Simulation summary

Compound	Space group	Method	Remark	Average electronic part of the relative permittivity	Mean phonon thermal conductivity κph at a temperature of 300 K [W m-1 K-1]	κ_lat ⊥ c at room temperature [W m-1 K-1]	c-axis κ_lat at room temperature [W m-1 K-1]	Average κL at room temperature (isotopically pure) [W m-1 K-1]	Direction-averaged n(0)
ordered In0.25Ga0.625Al0.125P	P3m1, #156	DFT-PBEsol	doubtful	10.35	27.67	32.81	17.38	28.53	3.217